formula, symmetry, method, result
Al1 As1 In4 Sb4, "Imm2, orthorhombic", DFT (PBEsol), Hill-averaged shear modulus G_H 22.57 GPa; VRH Young's modulus 58.32 GPa; Poisson's ratio (Voigt–Reuss–Hill average) 0.292; H_V (empirical estimate) 3.408 GPa; polycrystalline longitudinal elastic wave velocity v_l 3.761 km/s; aggregate shear-wave velocity V_S 2.038 km/s
Sr2CdO3, Immm, DFT (PBEsol), Hill-averaged shear modulus G_H 44.79 GPa; VRH Young's modulus 117.6 GPa; Poisson's ratio (Voigt–Reuss–Hill average) 0.312; polycrystalline longitudinal elastic wave velocity v_l 5.212 km/s; aggregate shear-wave velocity V_S 2.724 km/s
S5 Sb1 Sc1 Sn2, "R3m, rhombohedral", rVV10, Hill-averaged shear modulus G_H 15.48 GPa; VRH Young's modulus 40.32 GPa; C11 75.40 GPa; C12 30.53 GPa; C13 22.77 GPa; C33 33.52 GPa
SrCaPt2Ga2, P-3m1, MACE-MPA-0 (machine-learned potential), Hill-averaged shear modulus G_H 22.07 GPa; VRH Young's modulus 58.74 GPa; C11 117.2 GPa; C12 73.30 GPa; C13 43.00 GPa; C33 49.51 GPa
SrCd2Al3, P6/mmm, PET-OMAD-S (machine-learned potential), Hill-averaged shear modulus G_H 24.02 GPa; VRH Young's modulus 62.74 GPa; C11 80.75 GPa; C12 28.83 GPa; C13 43.82 GPa; C33 99.17 GPa
MgCdZn2S4, Cm, MACE-MPA-0 (machine-learned potential), Hill-averaged shear modulus G_H 23.42 GPa; VRH Young's modulus 62.33 GPa; ω_max(Γ) of the simulation cell 321.2 cm^-1; enthalpy of mixing ΔH_mix from the Cm end members CdZnS2 and MgZnS2 1.722 meV per atom; Poisson's ratio (Voigt–Reuss–Hill average) 0.330; polycrystalline longitudinal elastic wave velocity v_l 5.011 km/s
Sr2CuN2, I4/mmm, PET-MAD-S 1.6 (machine-learned potential), Hill-averaged shear modulus G_H 38.45 GPa; VRH Young's modulus 98.65 GPa; C11 123.0 GPa; C12 51.41 GPa; C13 40.69 GPa; C33 174.2 GPa
Au1 Na1 Rb1 Sb1, "Ama2, orthorhombic", PET-OMAD-S (machine-learned potential), Hill-averaged shear modulus G_H 5.79 GPa; VRH Young's modulus 15.73 GPa; Poisson's ratio (Voigt–Reuss–Hill average) 0.358; polycrystalline longitudinal elastic wave velocity v_l 2.151 km/s; aggregate shear-wave velocity V_S 1.010 km/s; Debye temperature derived from elastic moduli 107.5 K
Bi1 Cs1 F6 Hg1, "P312, trigonal", DFT (PBEsol), Hill-averaged shear modulus G_H 6.47 GPa; VRH Young's modulus 17.59 GPa; C11 41.60 GPa; C12 30.43 GPa; C13 14.52 GPa
CaGeS2, Pm, DFT (PBEsol), Hill-averaged shear modulus G_H 26.56 GPa; VRH Young's modulus 67.86 GPa; Poisson's ratio (Voigt–Reuss–Hill average) 0.277; polycrystalline longitudinal elastic wave velocity v_l 5.020 km/s; aggregate shear-wave velocity V_S 2.787 km/s
Ga2 Ge1 Mg1 N4, "I-4, tetragonal", DFT (PBEsol), Hill-averaged shear modulus G_H 93.58 GPa; VRH Young's modulus 237.9 GPa; C11 241.2 GPa; C12 139.1 GPa; C13 137.1 GPa
Cd5 Li1 Pd2, "Cmmm, orthorhombic", PET-OMat-S (machine-learned potential), Hill-averaged shear modulus G_H 20.84 GPa; VRH Young's modulus 57.15 GPa; Poisson's ratio (Voigt–Reuss–Hill average) 0.371; polycrystalline longitudinal elastic wave velocity v_l 3.420 km/s; aggregate shear-wave velocity V_S 1.547 km/s; Debye temperature derived from elastic moduli 195.9 K
Hf1 N2 O1 Zr1, "I4mm, tetragonal", PET-OMAD-S (machine-learned potential), Hill-averaged shear modulus G_H 39.54 GPa; VRH Young's modulus 109.5 GPa; C11 199.1 GPa; C12 133.4 GPa; C13 128.5 GPa; C33 261.4 GPa
Al2Zr2Zn, I4/mmm, PET-MAD-S 1.6 (machine-learned potential), Hill-averaged shear modulus G_H 47.38 GPa; VRH Young's modulus 123.2 GPa; C11 146.7 GPa; C12 85.74 GPa; C13 76.88 GPa; C33 153.4 GPa
Al1 N5 Sc2 Y2, "Immm, orthorhombic", DFT (PBEsol), Hill-averaged shear modulus G_H 124.8 GPa; VRH Young's modulus 307.1 GPa; Poisson's ratio (Voigt–Reuss–Hill average) 0.230; polycrystalline longitudinal elastic wave velocity v_l 8.419 km/s; aggregate shear-wave velocity V_S 4.987 km/s
As3 Ge1 Hg2 P1 Si1, "P1, triclinic", DFT (PBEsol), Hill-averaged shear modulus G_H 32.05 GPa; VRH Young's modulus 82.95 GPa; Poisson's ratio (Voigt–Reuss–Hill average) 0.294; polycrystalline longitudinal elastic wave velocity v_l 4.066 km/s; aggregate shear-wave velocity V_S 2.196 km/s; Debye temperature derived from elastic moduli 254.2 K